Si: silicon with 2 C and 1 O added, and 1 Si removed, structure 9a3b32 by PBEsol -> energy relative to the initial configuration -1.11 eV